{"formula": "bixbyite In2O3", "sg": "Ia-3", "case": "Mg on In's site next to Si on In's site, charge 0, C1 symmetry, local vibrational mode: the 2nd highest of 6 found about its light atoms, mainly a stretch of O-Si", "xc": "HSE06 at r2SCAN's lattice", "remark": "its lab check passed, but had no case like this; the structure may be metastable in r2SCAN; further local modes may be missing", "vibrational frequency in the harmonic approximation [cm⁻¹]": 773}
{"formula": "beta-Ga2O3", "sg": "C2/m", "case": "Si on Ga's site next to Zn on Ga's site, charge +1, at a 4-fold site of Ga, C1 symmetry, local vibrational mode: the 3rd highest of 4, mainly a stretch of O-Si", "xc": "HSE06 at r2SCAN's lattice", "remark": "its lab check passed, but had no case like this", "vibrational frequency in the harmonic approximation [cm⁻¹]": 873}
{"formula": "OH-terminated α-Al2O3(0001) with 15.3 bridging OH nm⁻²", "case": "band of the symmetric C-H stretch of CH3 bonded to Si (3 modes per cell) at the reacting site before the step O-SiMe3* + AlMe3 → O-AlMe2* + SiMe4 (earlier: SiMe3(NMe2) binds at O-H and loses NMe2 as HNMe2), 1.4 nm² cell", "xc": "rev-vdW-DF2", "remark": "such values missed their lab check in r2SCAN+rVV10", "harmonic band position averaged over modes with intensities as weights [cm⁻¹]": 2922}
{"formula": "bare molybdenum (110) substrate", "case": "band of the Al-C stretch of CH3 bonded to Al (one mode per cell) at the reacting site after the step AlHMe2 → AlMe2* + H*, 1.1 nm² cell", "xc": "rev-vdW-DF2", "remark": "such values missed their lab check in r2SCAN+rVV10; the product may have lower forms", "vibrational frequency in the harmonic approximation [cm⁻¹]": 630}
{"formula": "hydroxylated α-cristobalite SiO2(101) (single silanols, 4.9 OH/nm²)", "case": "band of the Si-O stretch of OH bonded to Si (mixed with the bend of OH bonded to Si; motion of the slab's own bonds; the lower in wavenumber of 2 such; one mode per cell) at the reacting site before the step O-MoCl4* + N2H4 → O-MoCl3(NHNH2)* + HCl (earlier: MoCl5 binds at O-H and loses Cl as HCl), 1.6 nm² cell", "xc": "rev-vdW-DF2", "remark": "such values missed their lab check in r2SCAN+rVV10", "vibrational frequency in the harmonic approximation [cm⁻¹]": 887}
{"formula": "OH-terminated amorphous InGaZnO4 (6.9 OH nm⁻²)", "case": "band of the bend of OH bonded to Ga (the lower in wavenumber of 2 such; one mode per cell) at the reacting site after the step O-GaMe2* + H2O → O-GaMe(OH)* + CH4 (earlier: GaMe3 binds at O-H and loses Me as CH4), 1.2 nm² cell", "xc": "rev-vdW-DF2", "remark": "such values missed their lab check in r2SCAN+rVV10; one small patch, and a learned potential made the glass; the product may have lower forms", "vibrational frequency in the harmonic approximation [cm⁻¹]": 841}
{"formula": "Si(001)(2×1)-H", "case": "band of the bend of SiH bonded to two Si and Sn (mixed with the bend of SiH bonded to three Si; the higher in wavenumber of 2 such; one mode per cell) at the reacting site before the step H* + H* → H2(g) (at neighbouring atoms of two dimers in one row (Si-H and Sn-H)), 2.4 nm² cell", "xc": "rev-vdW-DF2", "vibrational frequency in the harmonic approximation [cm⁻¹]": 598}
{"formula": "bare Ru(0001)", "case": "band of the antisymmetric Ru-N stretch of N bonded to two C and two Ru (mixed with the skeletal bend at N bonded to two C and two Ru; one mode per cell) at the reacting site after the step NMe2* → MeN=CH2* + H* (earlier: NMe2 is adsorbed alone), 1.0 nm² cell", "xc": "rev-vdW-DF2", "remark": "such values missed their lab check in r2SCAN+rVV10; the product may have lower forms", "vibrational frequency in the harmonic approximation [cm⁻¹]": 380}
{"formula": "bare iridium (111) substrate", "case": "band of the antisymmetric N-C stretch of CH3 bonded to N (mixed with the rock of CH3 bonded to N; the lower in wavenumber of 2 such; one mode per cell) at the reacting site before the step SiMe3* → SiMe2* + Me* (earlier: SiMe3(NMe2) dissociates at its bond to NMe2), 1.0 nm² cell", "xc": "r2SCAN+rVV10", "remark": "such values missed their lab check in r2SCAN+rVV10", "vibrational frequency in the harmonic approximation [cm⁻¹]": 1010, "harmonic frequency of the deuterated isotopologue (D replacing H) [cm⁻¹]": 795}
{"formula": "β-Si3N4(0001) with surface densities of 6.0 nm⁻² for NH2 and 6.0 nm⁻² for NH", "case": "band of the rock of CH3 bonded to N (mixed with the antisymmetric N-C stretch of CH3 bonded to N; the lower in wavenumber of 2 such; 10 modes per cell) at the reacting site after the step N-H* + Hf(NMe2)4 → N-Hf(NMe2)3* + HNMe2, 1.5 nm² cell", "xc": "rev-vdW-DF2", "remark": "such values missed their lab check in r2SCAN+rVV10; the product may have lower forms", "harmonic band position averaged over modes with intensities as weights [cm⁻¹]": 1090}
{"formula": "A-type lanthanum oxide", "case": "Al-on-La substitution, charge -1, Cs but nearly C3v symmetry, local vibrational mode: the 3rd highest of 4, mostly of atoms other than the defect's Al", "xc": "PBEsol at r2SCAN's lattice", "remark": "its lab check passed, but had no case like this", "vibrational frequency in the harmonic approximation [cm⁻¹]": 636}
{"formula": "bare tungsten (110) substrate", "case": "band of the rock of CH3 bonded to N (the 3rd highest in wavenumber of 3 such; one mode per cell) at the reacting site after the step SiMe3(NMe2) → SiMe3* + NMe2*, 1.1 nm² cell", "xc": "rev-vdW-DF2", "remark": "such values missed their lab check in r2SCAN+rVV10; the product may have lower forms", "vibrational frequency in the harmonic approximation [cm⁻¹]": 1044}
{"formula": "zinc-blende InP", "sg": "F-43m", "case": "S on P's site next to interstitial H, charge 0, C3v symmetry, further mode above the host's phonon bands: the 2nd highest of 3, largest on a P with 4 In and 1 H as neighbours", "xc": "DFT (r2SCAN)", "remark": "the structure may be metastable in r2SCAN", "vibrational frequency in the harmonic approximation [cm⁻¹]": 354}
{"formula": "cubic yttrium oxide", "sg": "Ia-3", "case": "Si–Zr complex (Si_{Y}–Zr_{Y}), charge -1, C1 symmetry, further mode above the host's phonon bands: the only one, largest on an O with 1 Zr, 2 Y and 1 O as neighbours", "xc": "DFT (r2SCAN)", "vibrational frequency in the harmonic approximation [cm⁻¹]": 727}
{"formula": "zincblende cadmium telluride", "case": "P–vacancy complex (P_{Te}–v_{Cd}), charge -2, C3v symmetry, local vibrational mode: the 2nd highest of 2", "xc": "PBEsol at r2SCAN's lattice", "remark": "may lie within the host's longitudinal optical band", "harmonic mode frequency ω (64-site supercell, Brillouin zone sampled at one point) [cm⁻¹]": 156}
{"formula": "zincblende gallium phosphide", "case": "Cd–Si complex (Cd_{Ga}–Si_{Ga}), charge 0, Cs symmetry, local vibrational mode: the 3rd highest of 3", "xc": "HSE06 at r2SCAN's lattice", "harmonic mode frequency ω (64-site supercell, Brillouin zone sampled at one point) [cm⁻¹]": 461}
{"formula": "(111) surface of MgO, hydroxylated with 13.1 bridging OH per nm²", "case": "band of the skeletal bend at N bonded to two C and Hf (mixed with the antisymmetric Hf-N stretch of N bonded to two C and Hf; rock of CH3 bonded to N; one mode per cell) at the reacting site after the step O-H* + Hf(NMe2)4 → O-Hf(NMe2)3* + HNMe2, 0.9 nm² cell", "xc": "DFT (PBEsol)", "remark": "such values missed their lab check in r2SCAN+rVV10; the product may have lower forms", "vibrational frequency in the harmonic approximation [cm⁻¹]": 490}
{"formula": "zincblende gallium arsenide", "case": "As–B complex (As_{Ga}–B_{Ga}), charge 0, Cs symmetry, local vibrational mode: the 3rd highest of 3", "xc": "PBEsol at r2SCAN's lattice", "harmonic mode frequency ω (64-site supercell, Brillouin zone sampled at one point) [cm⁻¹]": 480}
{"formula": "hydroxylated monoclinic HfO2(-111) with terminal and bridging OH densities of 2.3 and 2.3 nm⁻² respectively", "case": "band of the bend of OH bonded to two Hf (the 2nd highest in wavenumber of 4 such; 2 modes per cell) at the reacting site after the step (O)2HfCl2* + H2O → (O)2HfCl(OH)* + HCl (earlier: HfCl4 binds at O-H and loses Cl as HCl, then the grafted group loses Cl as HCl to another O-H), 1.3 nm² cell", "xc": "r2SCAN+rVV10", "remark": "such values missed their lab check in r2SCAN+rVV10; the product may have lower forms", "harmonic band position averaged over modes with intensities as weights [cm⁻¹]": 928, "harmonic frequency of the deuterated isotopologue (D replacing H) [cm⁻¹]": 674}
{"formula": "hexagonal gallium nitride", "case": "In–Li complex (In_{Ga}–Li_{Ga}), charge -2, Cs symmetry, local vibrational mode: the 8th highest of 9, in a phonon gap", "xc": "DFT (r2SCAN)", "remark": "its lab check passed, but had no case like this", "vibrational frequency in the harmonic approximation [cm⁻¹]": 426, "ω_harm (⁶Li substituted for ⁷Li at the defect Li) [cm⁻¹]": 434}
{"formula": "Si0.5Ge0.5(100)-(2×1), with one H on each dimer atom", "case": "band of the symmetric C-H stretch of CH3 bonded to N (2 modes per cell) at the reacting site after the step Si-H* + Hf(NEtMe)4 → Si-Hf(NEtMe)3* + HNEtMe, 1.2 nm² cell", "xc": "rev-vdW-DF2", "remark": "one random arrangement of the alloy; the product may have lower forms", "harmonic band position averaged over modes with intensities as weights [cm⁻¹]": 2852}
{"formula": "clean p(2×2)-reconstructed Ge(100) surface with asymmetric dimers", "case": "gain peak (mostly the antisymmetric N-C stretch of CH3 bonded to N) in the infrared difference spectrum (after less before, reacting groups only, field normal to the surface, 20 cm-1 line width) of the step SiMe3(NMe2) → SiMe3* + NMe2*, 1.3 nm² cell", "xc": "r2SCAN+rVV10", "remark": "the product may have lower forms", "vibrational frequency in the harmonic approximation [cm⁻¹]": 1180}
{"formula": "bare aluminum (111) substrate", "case": "band of the Mo-Cl stretch of Cl bonded to Mo (one mode per cell) at the reacting site after the step MoO2Cl2 → MoOCl2* + O*, 1.1 nm² cell", "xc": "r2SCAN+rVV10", "remark": "such values missed their lab check in r2SCAN+rVV10; the product may have lower forms", "vibrational frequency in the harmonic approximation [cm⁻¹]": 332}
{"formula": "wurtzite aluminum nitride", "case": "vacancy–H complex (v_{Al}–H_{i}), charge -1, C1 but nearly Cs symmetry, local vibrational mode: the highest of 3, mainly a stretch of N-H", "xc": "DFT (r2SCAN)", "vibrational frequency in the harmonic approximation [cm⁻¹]": 3272, "harmonic wavenumber with deuterium substituted for the hydrogen atom of the defect [cm⁻¹]": 2389, "harmonic LVM frequency for ¹⁵N instead of ¹⁴N at one nitrogen located 1.03 Å from the defect hydrogen [cm⁻¹]": 3265}
{"formula": "wurtzite zinc oxide", "sg": "P6_3mc", "case": "Al–Li complex (Al_{Zn}–Li_{Zn}), charge 0, Cs symmetry, local vibrational mode: the 9th highest of 10, in a phonon gap", "xc": "DFT (r2SCAN)", "remark": "its lab check passed, but had no case like this", "vibrational frequency in the harmonic approximation [cm⁻¹]": 312}
{"formula": "HfZrO4 (HZO)", "sg": "Pc", "case": "Al–C complex (Al_{Hf}–C_{O}), polar orthorhombic phase, Hf and Zr in alternate (001) planes, charge 0, at a 3-fold site of O, C1 symmetry, local vibrational mode: the 2nd highest of 2", "xc": "PBEsol at r2SCAN's lattice", "remark": "its lab check passed, but had no case like this; may lie within the host's longitudinal optical band", "vibrational frequency in the harmonic approximation [cm⁻¹]": 809}